First-principles data

When Mn2TaB4 (#71) is calculated with r2SCAN+SOC, the magnetocrystalline anisotropy K is 0.39 MJ/m³, the MAE is 0.075 meV per magnetic atom, the anisotropy field Ba is 1.1 T, the κ (magnetic hardness) is 0.81, the theoretical (BH)_max is 151 kJ/m³ and the total spin magnetisation (μ₀M_spin) is 0.87 T.
When CoSn (P63/mmc) is calculated with r2SCAN+SOC, the Co orbital moment for magnetization along [210] is 0.079 Bohr magnetons and the Co orbital moment for magnetization along the b axis is 0.080 Bohr magnetons.
When CoSr2N (#123) is calculated with r2SCAN+rVV10, the dNN(Co–N) is 1.78 Å and the dNN(Sr–N) is 2.65 Å.
When Fe5Cr2 (#139) is calculated with r²SCAN, the largest local spin moment inside an integration sphere is 2.83 Bohr magnetons.